Computed values

* AgCaS3Y (P2_1/m): r2SCAN lattice constant a 7.400 angstrom, unit-cell parameter b 3.938 angstrom, cell length c 9.514 angstrom
* AlGa6N2P5 (Cm), Mg on the Ga site (Mg(Ga)) (site 3 of 6), substituted fraction x = 1/12: r2SCAN lattice constant a 12.12 angstrom, unit-cell parameter b 3.636 angstrom, cell length c 11.17 angstrom, average distance from the dopant site to its 4 nearest neighbors 2.442 angstrom, change in average atomic volume 0.997 %
* Hg4SSe2Te (Pmm2), Zn on the Hg site (Zn(Hg)) (next to 2 Se and 2 Te), substituted fraction x = 1/16: r2SCAN lattice constant a 4.374 angstrom, unit-cell parameter b 8.728 angstrom, cell length c 6.185 angstrom, average distance from the dopant site to its 4 nearest neighbors 2.556 angstrom, change in average atomic volume -1.488 %
* BaPb6Pt2Sr (Amm2): r2SCAN lattice constant a 7.164 angstrom, unit-cell parameter b 7.199 angstrom, cell length c 11.52 angstrom, volumetric mass density 10.39 g cm⁻³, mean distance to the closest neighbouring atom 2.926 angstrom, average distance d_avg from Pt to the 5 nearest atoms 2.763 angstrom
* Mo3NbS3Se5 (Cm), Br on the Se site (Br(Se)) (site 3 of 5), substituted fraction x = 1/10: r2SCAN+D3(BJ) lattice constant a 25.70 angstrom, unit-cell parameter b 3.297 angstrom, cell length c 5.707 angstrom, average distance from the dopant site to its 3 nearest neighbors 2.588 angstrom, change in average atomic volume -1.059 %
* CMo2Si2Sr (P4/mmm), O on the C site (O(C)), substituted fraction x = 1/4: r2SCAN lattice constant a 4.213 angstrom, cell length c 5.573 angstrom, average distance from the dopant site to its 4 nearest neighbors 2.169 angstrom, change in average atomic volume -0.381 %
* Sc5Pd4Si6 (C2/m), Mg substituting for Sc (12-fold site), 1 in 10: r2SCAN lattice constant a 13.78 angstrom, unit-cell parameter b 9.449 angstrom, cell length c 3.990 angstrom, average distance from the dopant site to its 12 nearest neighbors 2.904 angstrom, change in average atomic volume -0.136 %
* Cd3Zn4O7 (Cm), Ga substituting for Zn (site 1 of 4), 1 in 12: r2SCAN lattice constant a 5.776 angstrom, unit-cell parameter b 3.335 angstrom, cell length c 19.86 angstrom, average distance from the dopant site to its 4 nearest neighbors 1.892 angstrom, change in average atomic volume 0.274 %
* AsGa3PSb (Pm), Cd on the Ga site (Cd(Ga)) (site 6 of 6), substituted fraction x = 1/12: r2SCAN lattice constant a 5.819 angstrom, unit-cell parameter b 4.027 angstrom, cell length c 12.32 angstrom, average distance from the dopant site to its 4 nearest neighbors 2.604 angstrom, change in average atomic volume 1.417 %
* CN7Nb3Ti5 (Cm), Mo on the Nb site (Mo(Nb)) (site 2 of 2), substituted fraction x = 1/6: r2SCAN lattice constant a 6.064 angstrom, unit-cell parameter b 8.633 angstrom, cell length c 6.120 angstrom, average distance from the dopant site to its 6 nearest neighbors 2.193 angstrom, change in average atomic volume -0.391 %
* AlCu7Y2 (P-4m2), Ag on the Cu site (Ag(Cu)) (site 2 of 5), substituted fraction x = 1/28: r2SCAN lattice constant a 3.812 angstrom, cell length c 11.05 angstrom, average distance from the dopant site to its 8 nearest neighbors 2.637 angstrom, change in average atomic volume 0.912 %
* CoNi5 (Amm2), Al on the Ni site (Al(Ni)) (site 5 of 5), substituted fraction x = 1/30: r2SCAN lattice constant a 4.027 angstrom, unit-cell parameter b 2.459 angstrom, cell length c 12.85 angstrom, average distance from the dopant site to its 12 nearest neighbors 2.480 angstrom, change in average atomic volume 0.601 %
* AlBiSe, Te on the Bi site (Te(Bi)) in a sheet, substituted fraction x = 1/12: r2SCAN lattice constant a 3.946 angstrom, unit-cell parameter b 7.606 angstrom, out-of-plane distance between the outermost atoms 3.178 angstrom, average distance from the dopant site to its 3 nearest neighbors 2.912 angstrom, relative variation of the area per atom -0.942 %
* Bi5S8 (F-43m), O on the S site (O(S)) (3-fold site), substituted fraction x = 1/16: r2SCAN lattice constant a 11.61 angstrom, average distance from the dopant site to its 3 nearest neighbors 2.249 angstrom, change in average atomic volume -0.888 %
* Au3Sb2 (P2_1/c), Ag on the Au site (Ag(Au)) (6-fold site), substituted fraction x = 1/18: PBEsol lattice constant a 4.389 angstrom, unit-cell parameter b 7.959 angstrom, cell length c 6.946 angstrom, average distance from the dopant site to its 6 nearest neighbors 2.715 angstrom, change in average atomic volume -0.071 %
* Al3BNP3 (Cm), S on the N site (S(N)), S doping level: 25%: r2SCAN lattice constant a 11.78 angstrom, unit-cell parameter b 3.568 angstrom, cell length c 6.237 angstrom, average nearest-neighbor distance at the doped site 2.062 angstrom, change in average atomic volume 3.460 %